Simulation summary

orthorhombic TiSi (110)/chalcopyrite AgGaTe$_2$ (110) stack; r2SCAN+rVV10 with HSE06 band edges (remark: this method failed a lab check: a barrier's change between two metals on one substrate); electron barrier 0.48 eV; hole barrier 0.58 eV
Fm-3m Al(111) on R-3m Sb(0001); r2SCAN+rVV10; work of separation 0.70 J/m²; shortest distance across 2.78 Å; contact potential -0.10 eV
Sn$_3$Rh in contact with ZrO$_2$; r2SCAN with HSE06 band edges (remark: a learned potential made the glass; doubtful); hole barrier 3.658 eV
amorphous Si0.6Hf0.4O2 on Ge; dielectric-dependent PBE0 (remark: a learned potential made the glass; this method failed its lab check); calculated insulator gap 7.980 eV
chlorine at an interfacial interstitial position in the Ti$_5$Si$_3$(0001)/Si$_{0.5}$Ge$_{0.5}$(111) contact, impurity sheet density 0.63×10¹⁴ cm⁻²; DFT-r2SCAN (remark: an idealized interface; this method failed its lab check); shift of the electron barrier (doped less clean) -0.01 eV
rhombohedral KLuS$_2$ (10$\bar{1}$4)/rhombohedral MoS$_2$ (0001); r2SCAN+rVV10 with HSE06 band edges; valence offset (film less substrate) 0.32 eV; conduction offset (film less substrate) 2.19 eV
YSi on Si(001), with segregated Ga; DFT-r2SCAN; interface energy 0.81 J/m²
Ag(111) on WSi2(101) (molybdenum disilicide structure); r2SCAN+rVV10; work of separation 2.31 J/m²; work of adhesion (at most twice the metal's surface energy) 2.31 J/m²; contact angle 30 degrees; spacing 2.08 Å
ScAl3 on N-terminated diamond(001); DFT-r2SCAN; interface energy 1.71 J/m²
cubic SrTiO$_3$ (100)/hexagonal CuScO$_2$ (11$\bar{2}$0); r2SCAN+rVV10 with HSE06 band edges; valence offset (film less substrate) -1.36 eV; conduction offset (film less substrate) -1.67 eV
MgAg on 4H-SiC(000-1); DFT-r2SCAN; interface energy 1.93 J/m²
Ga (010)/ThO$_2$ (111); r2SCAN+rVV10; spacing 2.52 Å
Y$_3$Si$_5$ contact on Si (111), with Bi segregation; r2SCAN with HSE06 band edges (remark: this method failed its lab check); electron barrier 0.04 eV; hole barrier 1.07 eV
cubic ZnS (110) covered by C15 PrPt$_2$ (110); r2SCAN+rVV10 (remark: this method failed a lab check: work of separation); work of separation 1.56 J/m²
substitutional Pb on Ge or Si sites at the Ge/Si(110) interface, impurity sheet density 0.8×10¹⁴ cm⁻²; DFT-r2SCAN; segregation energy (from the interior of Si) 0.00 eV; segregation energy (from the interior of Ge) -0.02 eV; shift of the band offsets (Ge less Si) -0.01 eV
Cd in place of Al or Ga at the interface of Al0.25Ga0.75N on GaN(0001), 2.85×10¹⁴ per cm²; DFT-HSE06; energy relative to the main interface site (in place of Ga, in the interior of GaN) 0.02 eV; energy relative to the main interface site (in place of Ga, in the first atomic layer of GaN) 0.00 eV; energy relative to the main interface site (in place of Ga, in the second atomic layer of Al0.25Ga0.75N) 0.00 eV; energy relative to the main interface site (in place of Ga, in the interior of Al0.25Ga0.75N) 0.00 eV